Computed values

We ran VASP (PBE-D3) on AFI-SiO2 (270 K, 2 bar) (xenon as the only adsorbate) and found that its adsorption heat is 26.1 kJ mol⁻¹ and its diffusion barrier is 1.10 RT.